- In2AlSb3 (space group P1), Si substituting for Sb (next to 3 Al, 1 In and 2 Sb), 1 in 18: WC density of states within about 0.4 eV of the Fermi level 0.388 states/eV per atom
- HfTa3Nb2N6 (space group P3m1): PBEsol density of states within about 0.4 eV of the Fermi level 0.219 states/eV per atom
- Sn3Lu5O (space group Fmmm): r2SCAN+rVV10 density of states within about 0.4 eV of the Fermi level 0.536 states/eV per atom
- ScFe4As2 (space group P42/mnm): r2SCAN density of states within about 0.4 eV of the Fermi level 0.520 states/eV per atom, spin polarisation near the Fermi level -51.58 %, largest spin moment on one atom 2.723 μB
- Ni6FeCr (space group P4/mmm): PBEsol density of states within about 0.4 eV of the Fermi level 1.133 states/eV per atom, spin polarisation near the Fermi level 5.94 %, largest spin moment on one atom 2.954 μB
- SnIrNp (space group P-62m), Ga_Sn center, with 16.7% gallium: MS-PBEl density of states within about 0.4 eV of the Fermi level 0.954 states/eV per atom, spin polarisation near the Fermi level 60.94 %, net spin moment of the cell 18.79 μB, largest spin moment on one atom 3.177 μB
- Mg9LaY2 (space group R-3m), Sr substituting for La, 1 in 4: HSE06 density of states within about 0.4 eV of the Fermi level 0.682 states/eV per atom
- AlZnNb4C2 (space group P-6m2), P_C center, 1 of 8 replaced: WC density of states within about 0.4 eV of the Fermi level 0.488 states/eV per atom
- Au7Pd (space group Fm-3m), Vac_Pd^{×} center, 32 atoms per supercell: HSE06 density of states within about 0.4 eV of the Fermi level 0.236 states/eV per atom
- Ga2La (space group Fd-3m), Pb_Ga center, with 25% lead: N12-SX density of states within about 0.4 eV of the Fermi level 0.404 states/eV per atom
- ZrNiSi (space group Pnma): HSE06 density of states within about 0.4 eV of the Fermi level 0.233 states/eV per atom
- Mg6Sn5Bi (space group C2/m), Zn substituting for Sn (site 3 of 3), 1 in 10: HSE06 density of states within about 0.4 eV of the Fermi level 0.338 states/eV per atom
- SnAlRu3Y (space group P-6m2), Cd_Al center, 1 of 6 replaced: EV93 density of states within about 0.4 eV of the Fermi level 1.168 states/eV per atom
- BiAgSb2Te4 (space group I4/mmm): HSE06 density of states within about 0.4 eV of the Fermi level 0.393 states/eV per atom
- CrB-type MnB, C_B center, with 25% carbon: WC density of states within about 0.4 eV of the Fermi level 0.596 states/eV per atom, spin polarisation near the Fermi level 8.30 %, net spin moment of the cell 6.601 μB, largest spin moment on one atom 1.640 μB
- Pb3Zr5Sb (space group P63/mcm), Al_Pb center, 1 of 12 replaced: HSE06 density of states within about 0.4 eV of the Fermi level 0.390 states/eV per atom
- Al5CoHf (space group P4/mmm), Hf_Al^{×} center (12-fold site), 28 atoms per supercell: mBEEF density of states within about 0.4 eV of the Fermi level 0.376 states/eV per atom
- Ni2GdO4 (space group I41/a), O_i^{×} center, 28 atoms per supercell: HSE06 (remark: doubtful: the cells may be in different spin or electronic states, so their differences needn't come from the stated change) density of states within about 0.4 eV of the Fermi level 0.008 states/eV per atom
- MoTiB4 (space group P6/mmm), Vac_B^{×} center, 24 atoms per supercell: PBEsol density of states within about 0.4 eV of the Fermi level 0.303 states/eV per atom
- In3La9N2 (space group P-3m1): r2SCAN+SOC density of states within about 0.4 eV of the Fermi level 0.811 states/eV per atom
- AgAu2PdBa6 (space group R3), Pd_Au^{×} center (7-fold site), 30 atoms per supercell: PBEsol density of states within about 0.4 eV of the Fermi level 0.675 states/eV per atom
- Ta2CN (space group Cmc21), S_N center, 1 of 8 replaced: r2SCAN-L density of states within about 0.4 eV of the Fermi level 0.500 states/eV per atom
- PtRu6Ta5 (space group C2/m), Vac_Ta^{×} center (site 2 of 3), 24 atoms per supercell: MS0 density of states within about 0.4 eV of the Fermi level 0.583 states/eV per atom
- GaRuY (space group P-6m2): PBEsol density of states within about 0.4 eV of the Fermi level 0.662 states/eV per atom
- Zr2HfN3 (space group P21/m): WC density of states within about 0.4 eV of the Fermi level 0.318 states/eV per atom
- Ga5Ti3 (space group Pmmm), W_Ti center (next to 8 Ga and 4 Ti), 1 of 12 replaced: PBEsol density of states within about 0.4 eV of the Fermi level 0.472 states/eV per atom
- Sn2Zn2Ba3 (space group C2/m), Y_Ba center (8-fold site), 1 of 12 replaced: HSEsol density of states within about 0.4 eV of the Fermi level 0.497 states/eV per atom
- W2Nb2S7Te (space group Cm), Bi_Nb center (6-fold site), 1 of 8 replaced: r2SCAN+SOC (remark: doubtful: the cells may differ in a second way, such as a distortion that only some of them made, so their differences needn't come from the stated change) density of states within about 0.4 eV of the Fermi level 0.342 states/eV per atom
- C54 TiSi2 (space group Fddd), Pb_Si center, 1 of 24 replaced: vdW-DF2 density of states within about 0.4 eV of the Fermi level 0.391 states/eV per atom
- Al3Cu3Ti2 (space group Pmmm): HSE06 density of states within about 0.4 eV of the Fermi level 0.538 states/eV per atom
- AlZr3C (space group Cmcm): r2SCAN density of states within about 0.4 eV of the Fermi level 0.641 states/eV per atom
- Ni2PdPtSi3Ge (space group Pm): LDA density of states within about 0.4 eV of the Fermi level 0.311 states/eV per atom